Computed values

Calculations on monoclinic Ti₅MoC₆ (C2/m, #12) with DFT (r2SCAN) yield a rigidity modulus of 207 GPa, a modulus of elasticity of 498 GPa, a Poisson's coefficient ν of 0.20, a calculated density of 5.57 g/cm³, a bulk modulus of 281 GPa and an elastic anisotropy (universal index) of 0.02.
Calculations on monoclinic AgMo₆Te₆ (C2/m, #12) with r2SCAN+rVV10 yield a rigidity modulus of 18.0 GPa, a modulus of elasticity of 46.5 GPa, a Poisson's coefficient ν of 0.29, a calculated density of 7.38 g/cm³, a bulk modulus of 29.3 GPa and an elastic anisotropy (universal index) of 7.2.
With DFT (r2SCAN), we obtain for orthorhombic Ca₂Ni₃Ge₂ (Pmma, #51) a rigidity modulus of 42.8 GPa, a modulus of elasticity of 110 GPa, a Poisson's coefficient ν of 0.28, a calculated density of 5.35 g/cm³, a bulk modulus of 82.9 GPa and an elastic anisotropy (universal index) of 0.86.
With r2SCAN+rVV10, we obtain for cubic BaRh₄Bi₁₂ (Im-3, #204) a rigidity modulus of 36.8 GPa, a modulus of elasticity of 95.9 GPa, a Poisson's coefficient ν of 0.30, a calculated density of 10.9 g/cm³, a bulk modulus of 80.2 GPa and an elastic anisotropy (universal index) of 0.49.
With r2SCAN+rVV10, we obtain for triclinic AuPS₄ (P-1, #2) a rigidity modulus of 8.0 GPa, a modulus of elasticity of 20.3 GPa, a Poisson's coefficient ν of 0.28, a calculated density of 3.86 g/cm³, a bulk modulus of 9.1 GPa and an elastic anisotropy (universal index) of 19.
Calculations on tetragonal Mg₃Ni₂Pd (P4/mmm, #123) with DFT (r2SCAN) yield a rigidity modulus of 47.2 GPa, a modulus of elasticity of 122 GPa, a Poisson's coefficient ν of 0.29, a calculated density of 5.70 g/cm³, a bulk modulus of 98.6 GPa and an elastic anisotropy (universal index) of 1.7.
With r2SCAN+U, we obtain for triclinic BaFeCr₂O₈ (P-1, #2) a rigidity modulus of 23.0 GPa, a modulus of elasticity of 50.7 GPa, a Poisson's coefficient ν of 0.10, a calculated density of 3.91 g/cm³, a bulk modulus of 17.3 GPa and an elastic anisotropy (universal index) of 2.0.
With r2SCAN+rVV10, we obtain for orthorhombic C₈H₁₈BrLiN₂O₄ (Fdd2, #43) a rigidity modulus of 6.6 GPa, a modulus of elasticity of 17.2 GPa, a Poisson's coefficient ν of 0.31, a calculated density of 1.52 g/cm³, a bulk modulus of 14.3 GPa and an elastic anisotropy (universal index) of 3.7.
With DFT (r2SCAN), we obtain for monoclinic yttrium metaphosphate (YP₃O₉) (Cc, #9) a rigidity modulus of 27.3 GPa, a modulus of elasticity of 65.2 GPa, a Poisson's coefficient ν of 0.19, a calculated density of 2.82 g/cm³, a bulk modulus of 33.6 GPa and an elastic anisotropy (universal index) of 0.91.
Calculations on rhombohedral MnPdTe₂ (R3m, #160) with r2SCAN+rVV10 yield a rigidity modulus of 13.0 GPa, a modulus of elasticity of 34.5 GPa, a Poisson's coefficient ν of 0.33, a calculated density of 6.75 g/cm³, a bulk modulus of 33.1 GPa and an elastic anisotropy (universal index) of 0.53.
Calculations on tetragonal Y₂Ni₃RuAs₄ (P-4m2, #115) with DFT (r2SCAN) yield a rigidity modulus of 52.0 GPa, a modulus of elasticity of 139 GPa, a Poisson's coefficient ν of 0.34, a calculated density of 7.71 g/cm³, a bulk modulus of 141 GPa and an elastic anisotropy (universal index) of 0.20.
Calculations on tetragonal CrSnMoO₆ (P4₂nm, #102) with r2SCAN+U yield a rigidity modulus of 112 GPa, a modulus of elasticity of 289 GPa, a Poisson's coefficient ν of 0.29, a calculated density of 6.03 g/cm³, a bulk modulus of 226 GPa and an elastic anisotropy (universal index) of 1.3.
With DFT (r2SCAN), we obtain for orthorhombic Gd₂Pt (Pnma, #62) a rigidity modulus of 20.4 GPa, a modulus of elasticity of 55.9 GPa, a Poisson's coefficient ν of 0.37, a calculated density of 11 g/cm³, a bulk modulus of 70.2 GPa and an elastic anisotropy (universal index) of 0.61.
With DFT (r2SCAN), we obtain for monoclinic Ba₈Mg₂Au (C2/m, #12) a rigidity modulus of 6.9 GPa, a modulus of elasticity of 17.6 GPa, a Poisson's coefficient ν of 0.27, a calculated density of 4.19 g/cm³, a bulk modulus of 12.7 GPa and an elastic anisotropy (universal index) of 0.45.
Calculations on hexagonal TiMnB₄ (P6/mmm, #191) with DFT (r2SCAN) yield a rigidity modulus of 216 GPa, a modulus of elasticity of 497 GPa, a Poisson's coefficient ν of 0.15, a calculated density of 4.96 g/cm³, a bulk modulus of 228 GPa and an elastic anisotropy (universal index) of 0.31.
With DFT (r2SCAN), we obtain for tetragonal Ti₄GaAl₅ (P4/m, #83) a rigidity modulus of 86.6 GPa, a modulus of elasticity of 209 GPa, a Poisson's coefficient ν of 0.21, a calculated density of 4.18 g/cm³, a bulk modulus of 120 GPa and an elastic anisotropy (universal index) of 0.40.
With r2SCAN+rVV10, we obtain for triclinic C₄N₅S₃ (P-1, #2) a rigidity modulus of 10.2 GPa, a modulus of elasticity of 25.5 GPa, a Poisson's coefficient ν of 0.24, a calculated density of 2.18 g/cm³, a bulk modulus of 15.1 GPa and an elastic anisotropy (universal index) of 5.4.
Calculations on HgZnS2 (P-4m2) with DFT (r2SCAN) yield a rigidity modulus of 22.4 GPa, a modulus of elasticity of 60.5 GPa, a Poisson's coefficient ν of 0.35, a calculated density of 6.07 g/cm³, a bulk modulus of 67.8 GPa and an elastic anisotropy (universal index) of 0.90.
Calculations on L12 Pt3Ag (Pm-3m) with DFT (r2SCAN) yield a rigidity modulus of 64.2 GPa, a modulus of elasticity of 176 GPa, a Poisson's coefficient ν of 0.37, a calculated density of 18.4 g/cm³, a bulk modulus of 223 GPa and an elastic anisotropy (universal index) of 0.65.
Calculations on tetragonal CuHg₂GaSe₄ (I-42m, #121) with r2SCAN+rVV10 yield a rigidity modulus of 18.7 GPa, a modulus of elasticity of 50.9 GPa, a Poisson's coefficient ν of 0.36, a calculated density of 7.05 g/cm³, a bulk modulus of 60.5 GPa and an elastic anisotropy (universal index) of 0.83.
With DFT (r2SCAN), we obtain for cubic YCu₄Au (F-43m, #216) a rigidity modulus of 43.9 GPa, a modulus of elasticity of 118 GPa, a Poisson's coefficient ν of 0.35, a calculated density of 10.2 g/cm³, a bulk modulus of 131 GPa and an elastic anisotropy (universal index) of 0.01.
With DFT (r2SCAN), we obtain for tetragonal RuAl₂ (I4/mmm, #139) a rigidity modulus of 139 GPa, a modulus of elasticity of 333 GPa, a Poisson's coefficient ν of 0.20, a calculated density of 6.26 g/cm³, a bulk modulus of 185 GPa and an elastic anisotropy (universal index) of 0.38. In the lab, RuAl2 (Fddd) shows a density of 6.206 g/cm³ (X-ray).
With DFT (r2SCAN), we obtain for triclinic Na₂Cu₂Si₄O₁₁ (P-1, #2) a rigidity modulus of 34.2 GPa, a modulus of elasticity of 86.8 GPa, a Poisson's coefficient ν of 0.27, a calculated density of 2.92 g/cm³, a bulk modulus of 49.5 GPa and an elastic anisotropy (universal index) of 3.4.
With DFT (r2SCAN), we obtain for MoCrAl2B2 (Amm2) a rigidity modulus of 153 GPa, a modulus of elasticity of 370 GPa, a Poisson's coefficient ν of 0.21, a calculated density of 5.68 g/cm³, a bulk modulus of 213 GPa and an elastic anisotropy (universal index) of 0.38.
Calculations on triclinic V₆Ga₂Al (P-1, #2) with DFT (r2SCAN) yield a rigidity modulus of 75.8 GPa, a modulus of elasticity of 198 GPa, a Poisson's coefficient ν of 0.31, a calculated density of 6.37 g/cm³, a bulk modulus of 169 GPa and an elastic anisotropy (universal index) of 0.73.
Calculations on PdAu2F6 (P-1) with r2SCAN+rVV10 yield a rigidity modulus of 16.6 GPa, a modulus of elasticity of 45.0 GPa, a Poisson's coefficient ν of 0.35, a calculated density of 8.12 g/cm³, a bulk modulus of 41.4 GPa and an elastic anisotropy (universal index) of 5.2.
With DFT (r2SCAN), we obtain for cubic MnCoIrGe (F-43m, #216) a rigidity modulus of 79.0 GPa, a modulus of elasticity of 211 GPa, a Poisson's coefficient ν of 0.34, a calculated density of 12.1 g/cm³, a bulk modulus of 216 GPa and an elastic anisotropy (universal index) of 0.98.
Calculations on monoclinic Zr₂TiSe₄ (C2/m, #12) with DFT (r2SCAN) yield a rigidity modulus of 43.8 GPa, a modulus of elasticity of 109 GPa, a Poisson's coefficient ν of 0.25, a calculated density of 5.88 g/cm³, a bulk modulus of 72.4 GPa and an elastic anisotropy (universal index) of 0.56.
With DFT (r2SCAN), we obtain for hexagonal CaNi₃CuB (P6/mmm, #191) a rigidity modulus of 68.3 GPa, a modulus of elasticity of 176 GPa, a Poisson's coefficient ν of 0.29, a calculated density of 6.44 g/cm³, a bulk modulus of 137 GPa and an elastic anisotropy (universal index) of 0.09.
With DFT (r2SCAN), we obtain for tetragonal Zr₄NiBi₂ (I4/mcm, #140) a rigidity modulus of 41.8 GPa, a modulus of elasticity of 108 GPa, a Poisson's coefficient ν of 0.29, a calculated density of 8.64 g/cm³, a bulk modulus of 84.9 GPa and an elastic anisotropy (universal index) of 0.13.
With DFT (r2SCAN), we obtain for triclinic SrGa₂(P₂O₇)₂ (P-1, #2) a rigidity modulus of 51.0 GPa, a modulus of elasticity of 128 GPa, a Poisson's coefficient ν of 0.26, a calculated density of 3.85 g/cm³, a bulk modulus of 82.0 GPa and an elastic anisotropy (universal index) of 0.93.
With r2SCAN+rVV10, we obtain for Ag2HgSnTe2Se2 (C2) a rigidity modulus of 12.1 GPa, a modulus of elasticity of 32.7 GPa, a Poisson's coefficient ν of 0.35, a calculated density of 6.52 g/cm³, a bulk modulus of 36.3 GPa and an elastic anisotropy (universal index) of 1.3.